Mg-Ta-Ru-Ir compound MgTaRuIr (space group F-43m), Al_Mg, sublattice concentration 1/8 by HSE06 (remark: doubtful: it includes the strain energy of another functional's geometry) => energy of substitution -0.55 eV
potassium sodium niobium oxide (KNaNb2O6) (space group Pm), Li_K, sublattice concentration 1/4 by r2SCAN+rVV10 => energy of substitution 0.53 eV
yttrium silicide (YSi3) (space group I4/mmm), vanadium replacing Y (site 2 of 2), sublattice concentration 1/8 by LDA (remark: doubtful) => energy of substitution 3.03 eV
K2HgGeSe4 (space group I-42m), S_Se, sublattice concentration 1/16 by GGA-PBEsol => energy of substitution -0.12 eV
magnesium zirconium oxide (Mg6ZrO8) (space group Fm-3m), P_O (5-fold site), sublattice concentration 1/32 by MACE-MPA-0+D3(BJ) (machine-learned potential) => energy of substitution 6.87 eV
skutterudite IrP3, Sn_P, sublattice concentration 1/24 by r²SCAN => energy of substitution 2.10 eV
lanthanum titanium antimonide (La3TiSb5) (space group P63/mcm), Zr_Ti, sublattice concentration 1/4 by r2SCAN+rVV10 => energy of substitution -0.56 eV
Mo-Al compound MoAl4 (space group Cm), Sn_Al (site 6 of 7), sublattice concentration 1/24 by HSE06 => energy of substitution 0.69 eV
cesium rhenium oxide (Cs3ReO4) (space group I-42m), Rb_Cs (site 1 of 2), sublattice concentration 1/12 by r²SCAN => energy of substitution 0.12 eV
Pb2SeTe (space group R3m), Sb substituting for Se, 1 in 7 by LDA (remark: doubtful: it includes the strain energy of another functional's geometry) => energy of substitution 1.44 eV
LaSb5O12 (space group R-3m), Sc_La, sublattice concentration 1/4 by optB88-vdW (remark: doubtful: it includes the strain energy of another functional's geometry) => energy of substitution 2.41 eV
alpha-TeO2 (space group P41212), Cd substituting for Te, 1 in 16 by r2SCAN+rVV10 => energy of substitution 2.32 eV
lanthanum bismuth oxide (La3BiO) (space group R-3m), Ge_Bi, sublattice concentration 1/7 by r2SCAN+rVV10 => energy of substitution 0.47 eV
Ti-Sn compound Ti3Sn (space group Pm-3m), Rh_Ti, sublattice concentration 1/24 by r²SCAN => energy of substitution -0.29 eV
YSb4Te7 (space group P-3m1), Mn substituting for Sb (6-fold site), 1 in 12 by r2SCAN+D3(BJ) (remark: doubtful: it includes the strain energy of another functional's geometry) => energy of substitution -1.39 eV
hafnium titanium carbide (Hf3Ti2C5) (space group C2/m), Ta_Ti, sublattice concentration 1/6 by r2SCAN+SOC (remark: doubtful: it includes the strain energy of another functional's geometry) => energy of substitution -0.11 eV
Mn-Co-Ni compound Mn2CoNi5 (space group P4/mmm), Mo_Mn (next to 12 Ni), sublattice concentration 1/8 by GGA-PBEsol => energy of substitution -0.12 eV
Nb3Ir (space group Pm-3n), Ga substituting for Ir, 1 in 8 by r²SCAN => energy of substitution 1.01 eV
GaAl7As4Sb4 (space group R3m), Sn_Sb (site 2 of 4), sublattice concentration 1/12 by GGA-PBEsol => energy of substitution 0.69 eV
titanium gallium nitride (Ti2GaN) (space group P63/mmc), Ag_Ti, sublattice concentration 1/16 by LDA (remark: doubtful: it includes the strain energy of another functional's geometry) => energy of substitution 3.73 eV
Ru-Sn compound RuSn2 (space group I4/mcm), Au_Ru, sublattice concentration 1/8 by r2SCAN+rVV10 => energy of substitution 0.01 eV
indium bismuth sulfide (InBiS), I_S in a sheet, sublattice concentration 1/12 by PBEsol+D3(BJ) (remark: doubtful: it includes the strain energy of another functional's geometry) => energy of substitution 0.74 eV
Ti3ZnCN (space group P-3m1), Si_C, sublattice concentration 1/8 by SevenNet-0 (machine-learned potential) => energy of substitution 3.12 eV
titanium nickel phosphide (TiNiP) (space group Pnma), Pt_Ni, sublattice concentration 1/8 by r²SCAN => energy of substitution 0.51 eV